PBEsol predicts that Ga2SiSe (I-42d) has an atomic volume of 23.3 A^3/atom.
HISS predicts that ordered Ti0.5Zr0.5 (No. 139) has an atomic volume of 20.4 A^3/atom.
MACE-MPA-0 (machine-learned potential) predicts that CaSr2InO (No. 123) has an atomic volume of 26.9 A^3/atom.
HISS gives MnAl3 (No. 221) (under 12 GPa) (remark: doubtful) an atomic volume of 14.3 A^3/atom.
PBEsol gives MgBi4O8 (No. 2) (biaxial ε∥ = -1%, (001) plane) an atomic volume of 14.9 A^3/atom.
PBEsol predicts that Ti2InN (No. 166) has an atomic volume of 14.1 A^3/atom.
PET-OMat-S (machine-learned potential) gives Sc2TiMnAu8 (I4/mmm) an atomic volume of 17.9 A^3/atom.
SCAN0 gives ordered In0.25Al0.75As0.25P0.25Sb0.5 (No. 8) an atomic volume of 26.0 A^3/atom.